Calculations on the reaction CH3CH(CH3)N* → CH3C(CH3)N* + H* on Ni/Si-terminated NiSi(111) with rev-vdW-DF2 (remark: this method missed its lab check) yield a transition-state energy relative to the adsorbed reactant of 0.49 eV.
With optB88-vdW//rev-vdW-DF2, we obtain for *CHOH → *HCO + *H over Ir(211) (remark: the same calculation in rev-vdW-DF2 missed its lab check) a transition-state energy relative to the adsorbed reactant of 0.68 eV.
With r2SCAN+rVV10//rev-vdW-DF2, we obtain for *SiF4 → *SiF3 + *F over Mo(111) (remark: the same calculation in rev-vdW-DF2 missed its lab check; DFT didn't follow the whole path) a transition-state energy relative to the adsorbed reactant of 0.07 eV and an E_a,app (from the gas-phase reactant) of -0.42 eV.
Calculations on the reaction Rh(CH2CHCH2)3* → Rh(CH2CHCH2)2(CH2CHCH)* + H* on Rh(111) precovered with 3.8 NH per nm² (1.57 nm² cell) with rev-vdW-DF2 (remark: this method missed its lab check on clean surfaces' barriers) yield a transition-state energy relative to the adsorbed reactant of 0.83 eV.
Calculations on *CH2CO → *CH2C + *O over Ru(0001) with RPBE//rev-vdW-DF2 yield a transition-state energy relative to the adsorbed reactant of 1.06 eV and an E_a,app (from the gas-phase reactant) of -0.04 eV.
With RPBE//rev-vdW-DF2, we obtain for the reaction Ti(CH3)(Cp)* → Ti(CH3)* + (Cp)* on Si-terminated C54-TiSi2(111) a transition-state energy relative to the adsorbed reactant of 1.31 eV.
With optB88-vdW//rev-vdW-DF2, we obtain for the reaction SiCl2OC(CH3)(CHC(CH3)(O))* → acac* + SiCl2* on Co/Si-terminated CoSi(100) (acac: acetylacetonate) (remark: the same calculation in rev-vdW-DF2 missed its lab check; the top lies below the separated reactants or products) a transition-state energy relative to the adsorbed reactant of 0.72 eV.
With r2SCAN+rVV10//rev-vdW-DF2, we obtain for the surface reaction MoOCl4_ad → MoOCl3_ad + Cl_ad on Si-terminated MoSi2(112) (tetragonal phase) in the presence of 19.4 coadsorbed Mo per nm² (periodic surface cell of 1.24 square nanometres) (remark: the same calculation in rev-vdW-DF2 missed its lab check on clean surfaces' barriers; the surface itself rearranges; the layer rearranges into a lower form than its reference; an adsorbed state may be short-lived; it may split as it lands; the saddle has no imaginary mode on a rigid slab; an earlier saddle may be higher) a transition-state energy relative to the adsorbed reactant of 0.05 eV.
Calculations on AlH(CH3)F* → AlHF* + CH3* on Al-terminated Al3Ta(110) with optB88-vdW//rev-vdW-DF2 (remark: the same calculation in rev-vdW-DF2 missed its lab check) yield a transition-state energy relative to the adsorbed reactant of 0.90 eV and an E_a,app (from the gas-phase reactant) of -1.10 eV.